Computed values

amorphous oxide of In and Ga in the atomic ratio 2:1, Ga atom (bonded to 4 O; 2.62 Å from the defect) at interstitial H (charge +1; as a hydroxyl; nearest metals In at 2.5 Å, In at 2.6 Å, Ga at 2.6 Å, In at 2.6 Å and In at 2.7 Å) by r2SCAN (remark: such values missed their lab check; a learned potential made the glass) => ⁷¹Ga quadrupole coupling constant (C_Q) 37.4 MHz, EFG asymmetry parameter η 0.26
amorphous oxide of In and Ga in the atomic ratio 1:5, Ga atom (bonded to 4 O; 3.71 Å from the defect) at an O vacancy holding one H (charge -1; as H on metal; the missing O was bonded to 3 Ga; nearest metals Ga at 1.9 Å, Ga at 2.0 Å, Ga at 2.6 Å, Ga at 3.2 Å and Ga at 3.4 Å) by LAK on r2SCAN geometries (remark: such values missed their lab check; a learned potential made the glass; metals trap two of the electrons, and in HSE06 such forms are almost never as stable as charge +1) => ⁷¹Ga quadrupole coupling constant (C_Q) -15.7 MHz
non-crystalline In–Ga–Zn oxide with [In]:[Ga]:[Zn] = 1:1:4, Ga atom (bonded to 4 O; 2.41 Å from the defect) at interstitial H (charge +1; as a hydroxyl; nearest metals Zn at 2.3 Å, Ga at 2.4 Å, Ga at 2.7 Å, Zn at 2.8 Å and Zn at 3.2 Å) by LAK on r2SCAN geometries (remark: such values missed their lab check; a learned potential made the glass; includes a lasting rearrangement of the glass) => ⁷¹Ga quadrupole coupling constant (C_Q) 10.5 MHz
amorphous InGaZnO4 of low density (4.75 g/cm³), Ga atom (bonded to 4 O; 3.57 Å from the defect) at interstitial H (charge -1; as H on metal; nearest metals Ga at 1.6 Å, In at 2.6 Å, Zn at 2.7 Å, In at 3.4 Å and Ga at 3.6 Å) by LAK on r2SCAN geometries (remark: such values missed their lab check; a learned potential made the glass; usually not the lowest form at this charge; the sign means little, as η is near 1) => ⁷¹Ga quadrupole coupling constant (C_Q) -13.0 MHz
amorphous Ga₂O₃, Ga atom (bonded to 5 O; 2.43 Å from the defect) at interstitial H (charge +1; as a hydroxyl; nearest metals Ga at 2.3 Å, Ga at 2.4 Å, Ga at 2.5 Å, Ga at 2.7 Å and Ga at 3.1 Å) by HSE06 on r2SCAN geometries (remark: such values missed their lab check; a learned potential made the glass) => ⁷¹Ga quadrupole coupling constant (C_Q) 22.0 MHz
non-crystalline In–Ga–Zn oxide with [In]:[Ga]:[Zn] = 2:2:1, Ga atom (bonded to 4 O at 1.81 to 1.90 Å) (the lower in coupling of 2 such), defect-free quenched configuration #3 by r2SCAN (remark: such values missed their lab check; a learned potential made the glass) => ⁷¹Ga quadrupole coupling constant (C_Q) 16.5 MHz, EFG asymmetry parameter η 0.68
amorphous oxide of Ga and Zn in the atomic ratio 5:1, Ga atom (bonded to 4 O at 1.81 to 1.92 Å), defect-free quenched configuration #2 by r2SCAN with semicore states (remark: such values missed their lab check; a learned potential made the glass; the sign means little, as η is near 1) => ⁷¹Ga quadrupole coupling constant (C_Q) 15.6 MHz
amorphous oxide of In and Ga in the atomic ratio 3:1, Ga atom (bonded to 4 O; to 5 O without the defect; 2.81 Å from the defect) at interstitial H (charge +1; as a hydroxyl; nearest metals In at 2.6 Å, In at 2.6 Å, Ga at 2.8 Å, In at 2.8 Å and In at 3.2 Å) by LAK on r2SCAN geometries (remark: such values missed their lab check; a learned potential made the glass; includes a lasting rearrangement of the glass) => ⁷¹Ga quadrupole coupling constant (C_Q) 26.4 MHz
non-crystalline In–Ga–Zn oxide with [In]:[Ga]:[Zn] = 1:2:1, Ga atom (neighbours O at 1.80, 1.85 and 1.86 Å; H at 1.58 Å; nearest metal Zn at 2.98 Å; 1.58 Å from the defect) at an O vacancy holding one H (charge -1; as H on metal; the missing O was bonded to 3 Ga; nearest metals Ga at 1.4 Å, Zn at 2.0 Å, Ga at 2.3 Å, Zn at 3.0 Å and Ga at 3.2 Å) by HSE06 on r2SCAN geometries (remark: such values missed their lab check; a learned potential made the glass; metals trap two of the electrons, and in HSE06 such forms are almost never as stable as charge +1) => ⁷¹Ga quadrupole coupling constant (C_Q) 9.8 MHz, EFG asymmetry parameter η 0.72
non-crystalline In–Ga–Zn oxide with [In]:[Ga]:[Zn] = 4:2:3, Ga atom (bonded to 4 O; 3.18 Å from the defect) at an O vacancy holding one H (charge +1; as H on metal; the missing O was bonded to 2 In and 1 Ga; nearest metals Ga at 1.6 Å, In at 2.1 Å, In at 2.9 Å, In at 3.1 Å and Ga at 3.2 Å) by HSE06 on r2SCAN geometries (remark: such values missed their lab check; a learned potential made the glass) => ⁷¹Ga quadrupole coupling constant (C_Q) 15.3 MHz
amorphous In-Ga-Zn oxide (In:Ga:Zn = 1:3:6), Ga atom (bonded to 4 O at 1.79 to 1.87 Å), defect-free, quenched sample 3 by r2SCAN (remark: such values missed their lab check; a learned potential made the glass) => ⁷¹Ga quadrupole coupling constant (C_Q) -15.5 MHz, EFG asymmetry parameter η 0.76
amorphous In-Ga-Zn oxide (In:Ga:Zn = 1:3:2), Ga atom (bonded to 4 O; 2.39 Å from the defect) at interstitial H (charge +1; as a hydroxyl; nearest metals Ga at 2.4 Å, Ga at 2.5 Å, Ga at 2.5 Å, Ga at 2.7 Å and In at 3.2 Å) by r2SCAN (remark: such values missed their lab check; a learned potential made the glass) => ⁷¹Ga quadrupole coupling constant (C_Q) -17.6 MHz, EFG asymmetry parameter η 0.87
non-crystalline In–Ga–Zn oxide with [In]:[Ga]:[Zn] = 1:4:1, Ga atom (bonded to 5 O; 2.67 Å from the defect) at interstitial H (charge -1; as a hydroxyl; nearest metals Ga at 2.4 Å, Ga at 2.5 Å, In at 2.6 Å, Ga at 2.7 Å and In at 2.9 Å) by LAK on r2SCAN geometries (remark: such values missed their lab check; a learned potential made the glass; metals trap two of the electrons, and in HSE06 such forms are almost never as stable as charge +1; includes a lasting rearrangement of the glass) => ⁷¹Ga quadrupole coupling constant (C_Q) 24.7 MHz
amorphous oxide of In and Ga in the atomic ratio 1:2, Ga atom (bonded to 4 O at 1.85 to 1.86 Å), defect-free quenched configuration #1 by HSE06 on r2SCAN geometries (remark: such values missed their lab check; a learned potential made the glass; the sign means little, as η is near 1) => ⁷¹Ga quadrupole coupling constant (C_Q) -14.2 MHz
amorphous oxide of Ga and Zn in the atomic ratio 2:1, Ga atom (bonded to 5 O at 1.86 to 2.20 Å), defect-free quenched configuration #1 by LAK on r2SCAN geometries (remark: such values missed their lab check; a learned potential made the glass) => ⁷¹Ga quadrupole coupling constant (C_Q) -23.7 MHz
non-crystalline In–Ga–Zn oxide with [In]:[Ga]:[Zn] = 2:1:2, Ga atom (bonded to 4 O at 1.79 to 1.87 Å) (the lower in coupling of 2 such), defect-free quenched configuration #4 by r2SCAN with semicore states (remark: such values missed their lab check; a learned potential made the glass) => ⁷¹Ga quadrupole coupling constant (C_Q) -23.5 MHz
non-crystalline In–Ga–Zn oxide with [In]:[Ga]:[Zn] = 2:3:1, Ga atom (neighbours O at 1.83, 1.86 and 1.89 Å; H at 1.62 Å; nearest metal Ga at 2.81 Å; 1.62 Å from the defect) at an O vacancy holding one H (charge -1; as H on metal; the missing O was bonded to 2 In, 1 Ga and 1 Zn; nearest metals In at 1.5 Å, In at 1.8 Å, In at 2.6 Å, In at 2.8 Å and Ga at 3.4 Å) by LAK on r2SCAN geometries (remark: such values missed their lab check; a learned potential made the glass; metals trap two of the electrons, and in HSE06 such forms are almost never as stable as charge +1) => ⁷¹Ga quadrupole coupling constant (C_Q) 15.4 MHz, EFG asymmetry parameter η 0.75
non-crystalline In–Ga–Zn oxide with [In]:[Ga]:[Zn] = 2:1:1, Ga atom (neighbours O at 1.83, 1.87 and 1.89 Å; H at 1.60 Å; nearest metal Ga at 3.14 Å; 1.6 Å from the defect) at interstitial H (charge -1; as H on metal; nearest metals Ga at 1.6 Å, In at 2.1 Å, Ga at 2.9 Å, Ga at 3.3 Å and Ga at 3.7 Å) by LAK on r2SCAN geometries (remark: such values missed their lab check; a learned potential made the glass; usually not the lowest form at this charge; includes a lasting rearrangement of the glass) => ⁷¹Ga quadrupole coupling constant (C_Q) -14.4 MHz, EFG asymmetry parameter η 0.15
amorphous In-Ga-Zn oxide (In:Ga:Zn = 4:1:1), Ga atom (bonded to 5 O; 3.33 Å from the defect) at interstitial H (charge -1; as H on metal; nearest metals Zn at 1.8 Å, In at 1.8 Å, In at 2.8 Å, Ga at 2.9 Å and In at 3.0 Å) by HSE06 on r2SCAN geometries (remark: such values missed their lab check; a learned potential made the glass; usually not the lowest form at this charge) => ⁷¹Ga quadrupole coupling constant (C_Q) 8.4 MHz
amorphous oxide of In and Ga in the atomic ratio 1:1, Ga atom (bonded to 4 O at 1.80 to 1.90 Å), defect-free quenched configuration #4 by LAK on r2SCAN geometries (remark: such values missed their lab check; a learned potential made the glass) => ⁷¹Ga quadrupole coupling constant (C_Q) 22.9 MHz
amorphous In-Ga-Zn oxide (In:Ga:Zn = 5:1:6), Ga atom (bonded to 4 O at 1.82 to 1.89 Å), defect-free, quenched sample 1 by r2SCAN with semicore states (remark: such values missed their lab check; a learned potential made the glass) => ⁷¹Ga quadrupole coupling constant (C_Q) -21.9 MHz